DFT results

[r²SCAN-L] D03 Mg3La: enthalpy of formation = -0.15 eV/atom; vs observed: formation enthalpy = -53.6 kJ/mol, or -0.139 eV/atom
[SevenNet-l3i5 (machine-learned potential)] rhombohedral Zr2Ir3In2 (space group R-3m): enthalpy of formation = -0.60 eV/atom
[revTPSS] cubic Mg4HfSnO8 (space group F-43m): enthalpy of formation = -2.67 eV/atom
[SCAN] MgAu2SiSe4 (space group I-42m): enthalpy of formation = -0.42 eV/atom
[DFT (PBEsol)] Al3NP2 (space group P63mc): enthalpy of formation = -0.60 eV/atom
[revTPSS] rhombohedral Sr2BN2Br (space group R-3m): enthalpy of formation = -1.45 eV/atom
[TM] rhombohedral Ba2PdGa (space group R3m) (remark: doubtful: it includes the strain energy of another functional's geometry): enthalpy of formation = -0.45 eV/atom
[SevenNet-l3i5 (machine-learned potential)] rhombohedral MgCdZn2S4 (space group R3m): enthalpy of formation = -0.90 eV/atom
[HSE06 hybrid DFT] Ge3Te4 (space group R-3m) (remark: doubtful: it includes the strain energy of another functional's geometry): enthalpy of formation = 0.00 eV/atom
[vdW-DF2] tetragonal BaAuP (space group I41md): enthalpy of formation = -0.95 eV/atom
[RPA@r²SCAN] orthorhombic Li2SiSSe2 (space group Imm2): enthalpy of formation = -1.06 eV/atom
[HSE06 hybrid DFT] Pd2PtSn4 (space group C2/m): enthalpy of formation = -0.60 eV/atom
[r2SCAN meta-GGA] tetragonal CdGa2O4 (space group P-42m): enthalpy of formation = -1.75 eV/atom; vs observed: CdGa2O4 (cubic): formation enthalpy = -1355.6 kJ/mol (298 K)
[DFT (PBEsol)] rhombohedral Ga5As4Sb (space group R3m): enthalpy of formation = -0.25 eV/atom
[HSE06 hybrid DFT] monoclinic In4GaAs3Sb2 (space group Cm) (remark: doubtful: it includes the strain energy of another functional's geometry): enthalpy of formation = -0.29 eV/atom
[AM05] rhombohedral CrPbS2 (space group R-3m) (remark: doubtful: it includes the strain energy of another functional's geometry): enthalpy of formation = -0.46 eV/atom